{"compound": "K3La2AcS6", "space_group": "C2/m", "method": "r2SCAN+rVV10", "ΔE(VB1–VB2) [eV]": 0.00}
{"compound": "SrP3N6H", "space_group": "P21/c", "method": "r2SCAN", "ΔE(VB1–VB2) [eV]": 0.00}
{"compound": "triclinic Hf7SrO15", "space_group": "P1", "method": "r2SCAN", "ΔE(VB1–VB2) [eV]": 0.05}
{"compound": "Ba2(CN2)BrCl", "space_group": "Cm", "method": "r2SCAN+rVV10", "ΔE(VB1–VB2) [eV]": 0.00}
{"compound": "rhombohedral PbZrB2O6", "space_group": "R-3c", "method": "r2SCAN", "ΔE(VB1–VB2) [eV]": 0.00}
{"compound": "orthorhombic C3H10N2O5", "space_group": "Pna21", "method": "r2SCAN+rVV10", "ΔE(VB1–VB2) [eV]": 0.00}
{"compound": "monoclinic RuSbAs", "space_group": "P21/c", "method": "r2SCAN", "ΔE(VB1–VB2) [eV]": 0.00}
{"compound": "CaZrO3", "space_group": "Cmcm", "method": "r2SCAN", "ΔE(VB1–VB2) [eV]": 0.00}
{"compound": "CaAl2Se4", "space_group": "Cccm", "method": "r2SCAN+rVV10", "ΔE(VB1–VB2) [eV]": 0.00}
{"compound": "orthorhombic CdSiN2", "space_group": "Pna21", "method": "r2SCAN", "ΔE(VB1–VB2) [eV]": 0.00}
{"compound": "rhombohedral BiYSr2O6", "space_group": "R-3", "method": "r2SCAN", "ΔE(VB1–VB2) [eV]": 0.04}
{"compound": "monoclinic ZnTlCsCl4", "space_group": "P21/m", "method": "r2SCAN+rVV10", "ΔE(VB1–VB2) [eV]": 0.07}
{"compound": "cubic Pa2BaN4", "space_group": "Fd-3m", "method": "r2SCAN", "ΔE(VB1–VB2) [eV]": 0.00}
{"compound": "BaSrZnAs2", "space_group": "Cmc21", "method": "r2SCAN+rVV10", "ΔE(VB1–VB2) [eV]": 0.08}
{"compound": "lithium niobate-type magnesium titanate", "method": "r2SCAN", "ΔE(VB1–VB2) [eV]": 0.00}
{"compound": "orthorhombic CuYBaSe3", "space_group": "Cmcm", "method": "r2SCAN+rVV10", "ΔE(VB1–VB2) [eV]": 0.02}